- YZn<sub>5</sub> (space group P6/mmm, No. 191): vdW-DF-cx density of states within about 0.2 eV of the Fermi level 0.325 states/eV per atom